{"formula": "Ba2Ca2Fe4O9", "sg": "I4/mmm", "xc": "r²SCAN", "formation energy with respect to competing phases [meV atom⁻¹]": 41}
{"formula": "La2TaReN6", "sg": "R3", "xc": "r²SCAN+rVV10", "formation energy with respect to competing phases [meV atom⁻¹]": -23}
{"formula": "Tm2Pd3PtSn2", "sg": "R3m", "xc": "PBE", "formation energy with respect to competing phases [meV atom⁻¹]": 17}
{"formula": "K2LuTe2Cl", "sg": "P63/mmc", "xc": "r²SCAN+rVV10", "formation energy with respect to competing phases [meV atom⁻¹]": 26}
{"formula": "Tl2Hf(BO3)2", "sg": "R-3m", "xc": "r²SCAN", "formation energy with respect to competing phases [meV atom⁻¹]": -6}
{"formula": "RbAuF4", "sg": "I4/mcm", "xc": "r²SCAN+rVV10", "formation energy with respect to competing phases [meV atom⁻¹]": 11}
{"formula": "Gd(OH)3·H2O", "sg": "P21", "xc": "r²SCAN+rVV10", "formation energy with respect to competing phases [meV atom⁻¹]": 13}
{"formula": "Cs4I3Cl", "sg": "P4/mmm", "xc": "r²SCAN+rVV10", "formation energy with respect to competing phases [meV atom⁻¹]": 22}